First-principles data

hydroxylated monoclinic ZrO2(-111), with 4.5 bridging OH per nm², reaction O-H* + Ru(tmm)(CO)3 → O-Ru(CO)3(tmm·H)* (Ru(tmm)(CO)3 = tricarbonyl(trimethylenemethane)ruthenium) at a full inhibitor layer of butanal (bound by butanal + H* → C4H9O*; 3.0 per nm²), 1.33 nm² cell; r2SCAN+rVV10 (remark: not checked against measurements; from a constrained structure, not a true saddle; the true top may be higher); transition-state energy relative to the separated reactants: 1.01 eV; activation energy Ea referenced to the adsorbed state: 1.60 eV; ΔETS, inhibited minus uninhibited surface, each at its best site: 0.78 eV
adsorbate-free W(110), reaction AlMe3 → AlMe2* + Me* (dissociative adsorption), 1.13 nm² cell; r2SCAN+rVV10 (remark: not checked against measurements); adsorption energy before reaction, E(adsorbed) − E(separated): -2.26 eV; product energy referenced to the separated reactants: -2.92 eV
diamond (carbon), As-vacancy pair (As_C–V_C), in its lowest form at each charge; r²SCAN; lowest principal elastic dipole moment at charge -1 and EF = Ev (positive sign: defect expands the lattice): -19.8 eV; second-largest principal value of the elastic dipole tensor Pij at q = -1 with the Fermi level at the valence band edge (positive sign for expansion): 31.5 eV; largest eigenvalue of the defect force-dipole tensor at charge -1, with the Fermi level at the valence band edge (positive when the defect expands the lattice): 31.5 eV
CH3CO adsorbed on the Rh(111) surface; rev-vdW-DF2; sum of net atomic Bader charges over the adsorbate: -0.19 e; work function change upon adsorption at one adsorbate per 1.01 nm²: -0.49 eV; highest harmonic vibrational frequency of the adsorbate: 3038 cm-1
a-TiO2, reaction Ti-O + NH3 → Ti-NH2 + H-O of one molecule with one Ti-O bond, at one 1.92 Å bond picked for a low transition state, with the attacked Ti bonded to 5 O, and the leaving O to 3 Ti at angles of 105° and 114° to the bond; PBE0-D3(BJ) on r2SCAN+rVV10 geometries (remark: the same calculation in r2SCAN+rVV10 missed its lab check on reaction energies; a learned potential made the glass; other bonds change too; the search is unsure in glasses with a metal; the attacked bond doesn't fully break); reaction energy relative to the gas-phase molecule and the pristine glass (negative = exothermic): -0.04 eV
an extra Mg atom in amorphous Al2SiO5, mean over cells' lowest sites; HSE06 on r2SCAN geometries (remark: not checked against measurements; a learned potential made the glass; a charge between them is left out, as it didn't stay on the guest); trap level Et − Ev (0/+2): 4.17 eV
bare CoSi2(111), ending in a Si-Co-Si trilayer, Si atom (in H7NSi3; bonded to 3 H and N) of reacted trisilylamine (split into H7NSi3 (on Co and Si), H (on Co) and H (on Co and Si)), coverage 0.91 per nm²; r2SCAN ΔSCF on r2SCAN+rVV10 geometries (remark: not checked against measurements; other products may be lower); Si 2p3/2 XPS chemical shift vs. Si bonded to 3 H and N in the free SiH3(NSi2H6) molecule, corrected by adding the work function of the surface without the adsorbate: -0.83 eV; initial-state part of the Si 2p3/2 shift (relative to Si bonded to 3 H and N in gaseous SiH3(NSi2H6), after adding the adsorbate-free surface's work function): 1.18 eV; final-state (screening) part of the Si 2p3/2 shift (relative to Si bonded to 3 H and N in gaseous SiH3(NSi2H6), after adding the adsorbate-free surface's work function): -2.01 eV
reduced-density amorphous InGaZnO4 (ρ = 5.53 g cm⁻³), O atom (bonded to 1 Ga and 2 Zn at 1.82 to 1.90 Å), defect-free, quenched sample 6; r²SCAN (remark: such values missed their lab check; a learned potential made the glass); electric quadrupole coupling constant C_Q of the O-17 nucleus: 4.11 MHz; quadrupolar asymmetry parameter ηQ: 0.42
rhombohedral aluminium trifluoride, Ta replacing Al (Ta_Al); DD-RSH-CAM (remark: spin-orbit coupling matters here, and is left out; less sure for a partly filled d or f shell; the host's gap may be too wide); trap level Et − Ev (+1/+2): 7.37 eV; trap depth Ec − Et (+1/+2): 8.15 eV; trap level Et − Ev (0/+1): 9.96 eV; trap depth Ec − Et (0/+1): 5.56 eV; trap level Et − Ev (-1/0): 13.18 eV; trap depth Ec − Et (-1/0): 2.34 eV
adsorbed cyclopentadiene (C5H6) on Ir(111); optB88-vdW//rev-vdW-DF2 (remark: the same calculation in rev-vdW-DF2 missed its lab check on binding energies); G_ads (harmonic), 10 Pa, 200 °C: -0.91 eV; G_ads (harmonic), 10 Pa, 300 °C: -0.62 eV; G_ads (harmonic), 10 Pa, 400 °C: -0.33 eV
O-deficient, La-doped monoclinic Hf0.5Zr0.5O2 (P21/c), 12.5% of cation sites holding La and 3.12% of O sites empty for charge neutrality, clamped to the polar phase's (001) plane at +2% biaxial strain, in its own lowest orientation, one quasi-random Hf14Zr14La4O62 cell; r2SCAN+rVV10; effective coordination number of O: 3.2; mean O bond length: 2.144 Å
wurtzite AlN with Zr on 6.25% of the cation sites and compensating vacancies on 2.08% of the cation sites, stress-free, one quasi-random Al44Zr3N48 cell; HSE (remark: the same calculation in r2SCAN+rVV10 missed its lab check); kt2 (electromechanical coupling): 12.3 %
bare NiSi(010), in the setting Pnma, whose b is the shortest axis, C atom (bonded to 3 H and Pt; C-Pt 2.05 Å; one of 2 alike) of intact adsorbed Pt(MeCp)Me3, coverage 0.89 per nm²; RPBE ΔSCF on r2SCAN+rVV10 geometries (remark: not checked against measurements; the thin slab distorts; the surface is metastable, as it has a lower form; partly dissociated, with a bond stretched by over 18%; at best metastable, as a reacted form is lower); C 1s XPS chemical shift vs. C bonded to 3 H and Pt in gas-phase (MeCp)PtMe3 (adsorbate-free surface work function added): -0.73 eV
monoclinic hafnium(IV) oxide (P21/c, no. 14), W replacing Hf (W_Hf), charge +2; HSE; smallest eigenvalue of the on-site force-constant matrix of W: 38.1 eV/Å²; on-site force constant of W along the intermediate principal axis: 39.9 eV/Å²; largest eigenvalue of the on-site force-constant matrix of W: 41.8 eV/Å²
the transition state of the gas-phase addition WOCl4 + HCl → W(OH)Cl5, singlet path; ωB97X-D3(BJ); length of the breaking H–Cl bond: 1.54 Å; breaking-bond H-Cl MBO: 0.53; forming W–Cl bond length: 2.61 Å; Mayer bond order (MBO) of the W–Cl bond being formed: 0.56; forming H–O bond length: 1.25 Å; Mayer bond order (MBO) of the H–O bond being formed: 0.39
surface reaction CH3C(O)NC_ads → CH2C(O)NC_ads + H_ads on single-crystal Ru(10-15); harmonic transition-state theory on r2SCAN+rVV10//rev-vdW-DF2 (remark: the same calculation in rev-vdW-DF2 missed its lab check on barriers); lg(k_fwd/s⁻¹) at 200 °C: 10.2; lg(k_fwd/s⁻¹) at 300 °C: 10.6; lg(k_fwd/s⁻¹) at 400 °C: 10.9; log₁₀(k_−1/s⁻¹), reverse step, per site with θ = 1 for each reacting adsorbate, T = 300 °C: 6.8
a-Ta2O5 with 4.7 OH/nm², reaction O-HfCl3* + H2O → O-HfCl2(OH)* + HCl (co-reactant's ligand exchange; following O-H* + HfCl4 → O-HfCl3* + HCl; the grafted Hf is bonded to two O and one OH of the surface), 1.27 nm² cell; transition-state theory on ωB97M-V//r2SCAN+rVV10 (remark: r2SCAN+rVV10 missed its lab check on barriers; a lower path may exist; one patch of a glass that a learned potential made; other bonds change too; the barrier may be largely the molecule's release from another site; the products lie above the transition state); log₁₀ of the rate of crossing the barrier from the gas, per free site, in s⁻¹, at p = 1 Torr and T = 200 °C: 2.3; log₁₀ of the rate of crossing the barrier from the gas, per free site, in s⁻¹, at p = 1 Torr and T = 300 °C: 2.3; log₁₀ of the rate of crossing the barrier from the gas, per free site, in s⁻¹, at p = 1 Torr and T = 400 °C: 2.4; log10 k (s⁻¹) for barrier crossing from the adsorbed state, 100 °C: 1.1; log10 k (s⁻¹) for barrier crossing from the adsorbed state, 200 °C: 3.6; log10 k (s⁻¹) for barrier crossing from the adsorbed state, 300 °C: 5.1
dissociation of an isolated ZnCl(NSi2H6) molecule into Zn(NSi2H6) and Cl⁻ upon capture of a free electron; PBE0-D3(BJ)//ωB97X-D3(BJ) (remark: not checked against measurements); thermochemical threshold at 0 K: 0.94 eV
amorphous In-Zn oxide (In:Zn = 1:1), O atom (neighbours Zn at 2.03 Å (which has 4 O), In at 2.17 Å (5 O), In at 2.31 Å (4 O), In at 2.49 Å (5 O); 3.02 Å from the defect) at an O vacancy (charge +1; the missing O was bonded to 2 In and 1 Zn; nearest metals In at 2.0 Å, Zn at 2.1 Å, In at 2.3 Å, In at 3.1 Å and Zn at 3.8 Å); HSE06 on r2SCAN geometries (remark: a learned potential made the glass; it may ionize in a larger cell; this form is never the stable one in HSE06); s contribution to the local spin moment in the PAW sphere: 0.008 electrons; p component of the local spin magnetization in the PAW sphere: 0.057 electrons
an O vacancy with added N near the interface of amorphous SiO2 on amorphous InGaZnO4, 0.8 Å into the amorphous InGaZnO4 from interface 1; r²SCAN (remark: one site in one model; not checked against measurements); energy gain on capture of a free N atom (positive if bound) without change of the charge state +1: 4.33 eV; energy gain on capture of a free N atom (positive if bound) without change of the charge state 0: 5.39 eV
product complex of the gas-phase reaction Si(CH3)3(OCH3) + Si(NH2)4 → Si(CH3)3(NHSi(NH2)3) + CH3OH, singlet; second reactant: a molecular model of an amino group; surface modeled: silicon nitride; ωB97X-D3(BJ); d(H–O) for the bond formed by the reaction: 0.98 Å; Mayer bond order (MBO) of the H–O bond created during the reaction: 0.94
Ca and Zr co-doped wurtzite AlN (8.33% and 8.33% of cation sites, respectively), stress-free, one quasi-random Al40Ca4Zr4N48 cell; HSE; clamped static relative permittivity perpendicular to the c axis: 8.89; static dielectric tensor component ε33 at fixed strain: 11.24
electron-attachment-induced NH2 loss from gas-phase IrF3(NH2) giving IrF3⁻; PBE0-D3(BJ)//ωB97X-D3(BJ) (remark: not checked against measurements; a ground state's spin is unsure); thermochemical threshold at 0 K: 0.36 eV
the gas-phase abstraction Pt(CH3)2(cod) + CH3 → Pt(CH2)(CH3)(cod) + CH4, cod: 1,5-cyclooctadiene; PBE0-D3(BJ)//ωB97X-D3(BJ) (remark: the same calculation in ωB97M-V missed its lab check on activation energies); 298 K activation enthalpy for the doublet channel measured from the separated-reactant asymptote: 27.0 kJ/mol
a-SiO2 (4.1 OH/nm²), C atom (in C4H12N, which has no bond to the surface; bonded to N and 3 C) of reacted tBuNH2 (turned into C4H12N (with H from the slab, with no bond to the surface)), coverage 0.69 per nm²; r2SCAN+rVV10 (remark: one small patch, and a learned potential made the glass; the surface is metastable, as it has a lower form; other products may be lower); interatomic distance between bonded C and N atoms: 1.52 Å; bonded C–C distance: 1.52 Å; height h above the top non-H atom of the adsorbate-free slab: -0.3 Å
electron-impact ion-pair formation from gas-phase RuI2(CO)2 producing RuI2(CO)⁻ and CO⁺; B2GP-PLYP-D3(BJ)//ωB97X-D3(BJ) (remark: not checked against measurements); thermochemical threshold at 0 K: 12.71 eV
dissociation of an isolated SnOBr molecule into SnBr and O⁻ upon capture of a free electron; r2SCAN-D4//ωB97X-D3(BJ) (remark: not checked against measurements); thermochemical threshold at 0 K: 2.07 eV
gas-phase ion-pair formation e⁻ + GeMe2(OMe)2 → GeMe(OMe)2⁺ + CH3⁻ + e⁻; PBE0-D3(BJ)//ωB97X-D3(BJ) (remark: not checked against measurements); thermochemical threshold at 0 K: 10.02 eV
dissociation of adsorbed Mo(cyclo[CCHCHCHCHCH]) into Mo* and cyclo[CCHCHCHCHCH]* on Mo(110); RPBE//rev-vdW-DF2 (remark: this method puts whole depositions too far uphill); ΔEr (each adsorbed species calculated separately): 0.48 eV
amorphous In-Ga-Zn-O (In:Ga:Zn = 1:3:2), O atom (bonded to 2 Ga and 1 Zn; 2.67 Å from the defect) at interstitial H (charge -1; as H on metal; nearest metals Zn at 1.7 Å, Zn at 1.7 Å, Ga at 2.8 Å, Ga at 3.0 Å and Ga at 3.4 Å); LAK on r2SCAN geometries (remark: such values missed their lab check; a learned potential made the glass; usually not the lowest form at this charge); electric quadrupole coupling constant C_Q of the O-17 nucleus: 5.72 MHz
adsorbed SiFCH3 on Si-terminated NbSi2(10-12); optB88-vdW//rev-vdW-DF2 (remark: the same calculation in rev-vdW-DF2 missed its lab check); formation energy w.r.t. CH4(g) + SiH4(g) + HF(g) + H2(g): -1.51 eV
dimerized Si0.5Ge0.5(100) (2×1) with one Cl adsorbed on every dimer atom, recoil ejection of Cl from the surface, kick 25° from the outward normal at a random open azimuth to the Cl atom, which has 1 Cl-Ge bond to the surface and is outermost, 1.22 nm² cell at 0 K; PBEsol on r2SCAN geometries (remark: not checked against measurements); unrelaxed removal energy of neutral Cl (all atoms fixed): 3.80 eV